Simulation summary

Compound  System  Theory  Remark  Net Bader charge per area of the lower CoSi [e/nm²]  Net Bader charge per area of the TaN [e/nm²]  Net Bader charge per area of the upper CoSi [e/nm²]
B20 CoSi(001) / 7 atomic planes of N-terminated rock-salt TaN(111) / B20 CoSi(001) junction  written from the bottom layer up, lattice-matched with 5:12:5 surface cells, strains up to 2.7%, close-packed rows misoriented by 7° at the lower interface and 7° at the upper  r²SCAN  an idealized interface; a layer is distorted or partly rebuilt; a lower structure may exist  5.3  -6.8  1.5